When KCaPO4 in P21/c is calculated with DFT-PBEsol, the effective mass of electrons is 0.57 m_e.
When Na2ZnSnSe4 in I-42m, no. 121 is calculated with DFT-PBEsol (remark: doubtful), the effective mass of electrons is 0.18 m_e.
When Ca5MgTe5S in Cm (-0.75% biaxial strain in the (100) plane) is calculated with DFT-PBEsol (remark: doubtful), the effective mass of electrons is 0.36 m_e.
When La2NiCdO6 in R-3, no. 148 is calculated with DFT-r2SCAN, the effective mass of electrons is 2.20 m_e.
When TiSn2SSe5 in P3m1, no. 156 (constrained to the HfSn2SSe5 lattice) is calculated with r²SCAN+rVV10, the effective mass of electrons is 0.44 m_e.
When delafossite CuInO2 in R-3m (+4.5% shear strain between [1-100] and [11-20]) is calculated with DFT-r2SCAN, the effective mass of electrons is 0.51 m_e.
When Ba2FeNbO6 in Fm-3m is calculated with LAK (remark: doubtful), the effective mass of electrons is 0.75 m_e.
We ran DFT-r2SCAN on Mg2YSbO6 in R3 and found that its effective mass of electrons is 0.46 m_e.